DFT results

[transition-state theory on optB88-vdW//r²SCAN+rVV10] bare Ru(0001), reaction Hf(OiPr)4 → C12H27HfO4* + H* (by C-H scission; Hf(OiPr)4 = tetraisopropoxohafnium) at a full inhibitor layer of aniline (bound by aniline → C6H6N* + ½ H2; 1.9 per nm²), 1.57 nm² cell, gas at 10 Pa (remark: not checked against measurements; an unconfirmed saddle; assumes that the H is carried off; with estimated vibrations): base-10 logarithm of the per-site net rate in s⁻¹ at 150 °C, assuming no competing reactions = 0.8, base-10 logarithm of the per-site net rate in s⁻¹ at 250 °C, assuming no competing reactions = 3.1, base-10 logarithm of the per-site net rate in s⁻¹ at 350 °C, assuming no competing reactions = 3.8
[transition-state theory on optB88-vdW//r²SCAN+rVV10] amorphous Si3N4 with 4.3 NH2 and 4.3 NH per nm², reaction Mo(CO)6 → Mo(CO)5* + CO at a full inhibitor layer of CF3COOH (bound by CF3COOH + NH2* → C2O2F3* + NH3; 3.4 per nm²), less one molecule per cell,, 1.16 nm² cell, gas at 10 Pa (remark: not checked against measurements; its edge-sharing tetrahedra may be unusually reactive; one patch of a glass that a learned potential made; the slab has a lower form; with estimated vibrations): base-10 logarithm of the per-site net rate in s⁻¹ at 150 °C, assuming no competing reactions = -8.5, base-10 logarithm of the per-site net rate in s⁻¹ at 250 °C, assuming no competing reactions = -7.1, base-10 logarithm of the per-site net rate in s⁻¹ at 350 °C, assuming no competing reactions = -6.1
[transition-state theory on rev-vdW-DF2//r²SCAN+rVV10] amorphous SiO2 surface bearing 4.1 OH groups per nm², reaction [C4H9O3P]H* + RuCp2 → [C4H9O3P]Ru(C5H5)* + CpH (RuCp2 = bis(cyclopentadienyl)ruthenium) at a full inhibitor layer of butylphosphonic acid (bound by BuPO3H2 + OH* → PC4H10O3* + H2O; 3.4 per nm²), 1.45 nm² periodic slab, gas held at 10 Pa (remark: not checked against measurements; one patch of a glass that a learned potential made; the slab has a lower form; with estimated vibrations): base-10 logarithm of the per-site net rate in s⁻¹ at 150 °C, assuming no competing reactions = -24.9, base-10 logarithm of the per-site net rate in s⁻¹ at 250 °C, assuming no competing reactions = -20.3, base-10 logarithm of the per-site net rate in s⁻¹ at 350 °C, assuming no competing reactions = -17.1
[transition-state theory on HSE06-D3(BJ)//r²SCAN+rVV10] amorphous HfO2 surface bearing 6.7 OH groups per nm², reaction O-H* + HfCp(NMe2)3 → O-Hf(C5H5)(NMe2)2* + HNMe2 (HfCp(NMe2)3 = (cyclopentadienyl)tris(dimethylamido)hafnium) at a full inhibitor layer of iodoethane (bound by EtI → C2H5* + I*; 1.7 per nm²), 1.19 nm² periodic slab, gas held at 10 Pa (remark: not checked against measurements; a spectator ligand has slipped on or left its metal; from a constrained structure, not a true saddle; one patch of a glass that a learned potential made; with estimated vibrations): base-10 logarithm of the per-site net rate in s⁻¹ at 150 °C, assuming no competing reactions = -3.6, base-10 logarithm of the per-site net rate in s⁻¹ at 250 °C, assuming no competing reactions = -4.3, base-10 logarithm of the per-site net rate in s⁻¹ at 350 °C, assuming no competing reactions = -4.7